Simulation summary

1. hexagonal HfScN2 (P63/mmc, hexagonal): r2SCAN meta-GGA shear elastic modulus 164 GPa, modulus of elasticity in tension 401 GPa
2. orthorhombic NiZnGeO4 (Imma, orthorhombic): r2SCAN+U V/N 10.2 Å^3/atom
3. monoclinic Ni8Y3Ge8 (C2/m, monoclinic): r2SCAN meta-GGA V/N 15.2 Å^3/atom
4. antiperovskite InFe3N (Pm-3m, cubic): r2SCAN meta-GGA calculated E_gap 0.00 eV
5. rhombohedral Si2O3Cl2 (R-3, rhombohedral): HSE06 hybrid DFT calculated direct band gap 7.33 eV
6. hexagonal Pd2NiTi (P63/mmc, hexagonal): r2SCAN meta-GGA E_form -0.55 eV per atom
7. tetragonal Mg3Rb9H14F (I4/mcm, tetragonal): r2SCAN meta-GGA shear elastic modulus 11 GPa, modulus of elasticity in tension 26 GPa
8. hexagonal W3TiKSi8N16 (P63/mmc, hexagonal): r2SCAN meta-GGA mass density 5.14 g/cm3, formation energy with respect to competing phases 15 meV/atom, cohesive energy (E_coh) 6.10 eV per atom, total DOS at the Fermi energy 0.14 per eV per atom